Simulation summary

W2Mo2Te5Se3, 2D sheet
functional: DFT-PBEsol
mean nearest-neighbour (NN) spacing: 2.599 Å
distance between the outermost atomic planes: 3.753 Å
cell parameter a: 6.804 Å
lattice parameter b: 6.807 Å
Te–neighbour distance averaged over the 3 closest atoms: 2.708 Å
Se–neighbour distance averaged over the 3 closest atoms: 2.527 Å

β-MoSi2 (P6222), (0001) facet, 11.0 Å thick film
functional: DFT-PBEsol
mean nearest-neighbour (NN) spacing: 2.501 Å
vertical distance between the film's topmost and bottommost nuclei: 8.839 Å
minimum interatomic distance: 2.437 Å

Pb4C3Ge (P3m1), (11-20) facet, 5.9 Å thick film
functional: DFT-PBE
mean nearest-neighbour (NN) spacing: 2.037 Å
vertical distance between the film's topmost and bottommost nuclei: 4.817 Å
minimum interatomic distance: 1.278 Å

BN (Fmm2), 2D sheet, layer count 3
functional: rev-vdW-DF2
mean nearest-neighbour (NN) spacing: 1.450 Å
distance between the outermost atomic planes: 6.656 Å
average spacing between adjacent layers: 3.328 Å

anti-K2NiF4-type Ca4P2O, (100) facet, 9.0 Å thick film
functional: DFT (r2SCAN)
mean nearest-neighbour (NN) spacing: 2.523 Å
vertical distance between the film's topmost and bottommost nuclei: 7.153 Å
minimum interatomic distance: 2.243 Å

rock-salt PbTe (Fm-3m), (110) facet, 9.1 Å thick film
functional: DFT-PBEsol
mean nearest-neighbour (NN) spacing: 3.040 Å
vertical distance between the film's topmost and bottommost nuclei: 7.102 Å
minimum interatomic distance: 3.033 Å

Al4P2AsSb (Cm), (010) surface, 8.1 Å film
functional: DFT-PBE
mean nearest-neighbour (NN) spacing: 2.409 Å
vertical distance between the film's topmost and bottommost nuclei: 7.238 Å
minimum interatomic distance: 2.339 Å

hcp Y, (11-20) facet, 7.2 Å thick film
functional: DFT-PBEsol
mean nearest-neighbour (NN) spacing: 3.395 Å
vertical distance between the film's topmost and bottommost nuclei: 5.286 Å
minimum interatomic distance: 3.355 Å

LiAsSe2 (C2/m), (110) facet, 5.4 Å thick film
functional: DFT-PBEsol
mean nearest-neighbour (NN) spacing: 2.424 Å
vertical distance between the film's topmost and bottommost nuclei: 3.055 Å
minimum interatomic distance: 2.340 Å

MoSSe (P63mc), 2D sheet, layer count 4
functional: PBE+D3(BJ)
mean nearest-neighbour (NN) spacing: 2.445 Å
distance between the outermost atomic planes: 21.90 Å
average spacing between adjacent layers: 6.218 Å

PdNiSi2 (P21), (100) facet, 9.0 Å thick film
functional: DFT-PBEsol
mean nearest-neighbour (NN) spacing: 2.352 Å
vertical distance between the film's topmost and bottommost nuclei: 8.078 Å
minimum interatomic distance: 2.309 Å

In2GaS3, 2D sheet
functional: DFT-PBE
mean nearest-neighbour (NN) spacing: 2.469 Å
distance between the outermost atomic planes: 5.186 Å
cell parameter a: 3.812 Å
lattice parameter b: 19.84 Å
S–neighbour distance averaged over the 3 closest atoms: 2.491 Å

Ta2O5 (Cmmm), (110) surface, 7.4 Å film
functional: DFT-PBE
mean nearest-neighbour (NN) spacing: 1.886 Å
vertical distance between the film's topmost and bottommost nuclei: 5.607 Å
minimum interatomic distance: 1.833 Å

YLuSe2F2 (R-3m), (11-20) surface, 4.0 Å film
functional: DFT-PBE
mean nearest-neighbour (NN) spacing: 2.434 Å
vertical distance between the film's topmost and bottommost nuclei: 2.443 Å
minimum interatomic distance: 2.191 Å

wurtzite ZnSe (P63mc), (11-20) facet, 7.9 Å thick film
functional: DFT-PBEsol
mean nearest-neighbour (NN) spacing: 2.387 Å
vertical distance between the film's topmost and bottommost nuclei: 6.308 Å
minimum interatomic distance: 2.366 Å

orthorhombic PtSi (Pnma), (010) surface, 5.4 Å film
functional: DFT (LDA)
mean nearest-neighbour (NN) spacing: 2.369 Å
vertical distance between the film's topmost and bottommost nuclei: 3.502 Å
minimum interatomic distance: 2.352 Å

LaRhGe3 (I4mm), (100) surface, 6.6 Å film
functional: DFT (r2SCAN)
mean nearest-neighbour (NN) spacing: 2.583 Å
vertical distance between the film's topmost and bottommost nuclei: 4.626 Å
minimum interatomic distance: 2.361 Å

NiAs-type CrSb (P63/mmc), (10-10) surface, 10.3 Å film
functional: DFT-PBEsol
mean nearest-neighbour (NN) spacing: 2.682 Å
vertical distance between the film's topmost and bottommost nuclei: 9.162 Å
minimum interatomic distance: 2.675 Å

CdS (P63/mmc), (10-10) facet, 9.9 Å thick film
functional: DFT-PBEsol
mean nearest-neighbour (NN) spacing: 2.668 Å
vertical distance between the film's topmost and bottommost nuclei: 8.768 Å
minimum interatomic distance: 2.653 Å

thortveitite-type In2Ge2O7, (110) facet, 10.5 Å thick film
functional: DFT-PBEsol
mean nearest-neighbour (NN) spacing: 1.842 Å
vertical distance between the film's topmost and bottommost nuclei: 9.808 Å
minimum interatomic distance: 1.764 Å

CdHgTe2 (Pmn21), (100) surface, 9.2 Å film
functional: DFT-PBEsol
mean nearest-neighbour (NN) spacing: 2.769 Å
vertical distance between the film's topmost and bottommost nuclei: 7.328 Å
minimum interatomic distance: 2.752 Å

Al5AsSb4 (R3m), (11-20) surface, 6.4 Å film
functional: DFT-PBEsol
mean nearest-neighbour (NN) spacing: 2.603 Å
vertical distance between the film's topmost and bottommost nuclei: 4.925 Å
minimum interatomic distance: 2.432 Å

TaNbO5 (P21/m), (010) surface, 3.9 Å film
functional: DFT-PBE
mean nearest-neighbour (NN) spacing: 1.858 Å
vertical distance between the film's topmost and bottommost nuclei: 2.233 Å
minimum interatomic distance: 1.818 Å

InN, (11-20) facet, 5.4 Å thick film
functional: DFT-PBE
mean nearest-neighbour (NN) spacing: 2.115 Å
vertical distance between the film's topmost and bottommost nuclei: 3.681 Å
minimum interatomic distance: 2.087 Å

MnSb, thin film exposing the (11-20) face, approximately 8 Å thick, with Pt on the outermost Mn sites
functional: DFT-PBEsol
mean nearest-neighbour (NN) spacing: 2.647 Å
distance between the outermost atomic planes: 6.345 Å
nearest-neighbor distance between a substituted site and the rest of the film: 2.627 Å

hexagonal Na3Sb (P63/mmc), (0001) facet, 4.8 Å thick film
functional: DFT (r2SCAN)
mean nearest-neighbour (NN) spacing: 3.042 Å
vertical distance between the film's topmost and bottommost nuclei: 3.011 Å
minimum interatomic distance: 3.012 Å

AlGa3Te2SeS, 2D sheet
functional: DFT-PBEsol
mean nearest-neighbour (NN) spacing: 2.452 Å
distance between the outermost atomic planes: 5.208 Å
cell parameter a: 3.872 Å
lattice parameter b: 6.638 Å
Ga–neighbour distance averaged over the 4 closest atoms: 2.514 Å
Al–neighbour distance averaged over the 4 closest atoms: 2.514 Å

trigonal BaSi2, (11-20) facet, 12.2 Å thick film
functional: DFT-PBE
mean nearest-neighbour (NN) spacing: 2.741 Å
vertical distance between the film's topmost and bottommost nuclei: 10.87 Å
minimum interatomic distance: 2.382 Å

TiVO4 (I-4m2), (100) facet, 3.8 Å thick film
functional: DFT-PBE
mean nearest-neighbour (NN) spacing: 1.814 Å
vertical distance between the film's topmost and bottommost nuclei: 2.254 Å
minimum interatomic distance: 1.716 Å

Co3Cu2 (Immm), (001) surface, 19.0 Å film
functional: DFT-PBE
mean nearest-neighbour (NN) spacing: 2.450 Å
vertical distance between the film's topmost and bottommost nuclei: 17.64 Å
minimum interatomic distance: 2.367 Å

Ga3SbS4 (I4/mmm), (100) facet, 11.0 Å thick film
functional: DFT-PBE
mean nearest-neighbour (NN) spacing: 2.568 Å
vertical distance between the film's topmost and bottommost nuclei: 8.251 Å
minimum interatomic distance: 2.492 Å

Ge2SiN4 (P21/m), (010) facet, 4.6 Å thick film
functional: DFT-PBE
mean nearest-neighbour (NN) spacing: 1.742 Å
vertical distance between the film's topmost and bottommost nuclei: 3.736 Å
minimum interatomic distance: 1.630 Å